Simulation summary

According to WC, tetragonal HfNi12Sb2Zr (I4/mmm, No. 139) has a density of states within about 0.4 eV of the Fermi energy of 0.553 states/eV per atom. According to MS-PBEl, a (11-20) slab of trigonal BiCdSb (P3m1, No. 156) (12.8 Å thick) (remark: doubtful: it includes the strain energy of another functional's geometry) has a surface energy of 0.4 J m-2. At the r²SCAN+D3(BJ)-ATM level, Na_Lu in zircon LuO4V (on 1 of 6 sublattice sites) shows a substitution energy of 10.7 eV. At the r²SCAN+SOC level, Zr_Sc in cubic IrRh6Sc (Fm-3m, No. 225) (on 1 of 4 sublattice sites) (remark: doubtful: it includes the strain energy of another functional's geometry) shows a substitution energy of 0.1 eV. At the LDA level, Pt_Cu (next to 8 Cu and 4 Rh) in triclinic Cu5Rh2 (P-1, No. 2) (on 1 of 20 sublattice sites) shows a density of states within about 0.4 eV of the Fermi energy of 1.000 states/eV per atom. At the HSE06 level, the (001) surface of FePt2 (I4/mmm) (22.6 Å film) shows a WF of 5.1 eV. According to PBEsol, Zr_Ti in tetragonal AgTiZn6 (P4/mmm, No. 123) (on 1 of 4 sublattice sites) has a substitution energy of -0.3 eV. According to r²SCAN+D3(BJ), Al_Si in monoclinic O5SiTiZn (Cc, No. 9) (on 1 of 4 sublattice sites) (remark: doubtful: it includes the strain energy of another functional's geometry) has a substitution energy of 2.5 eV.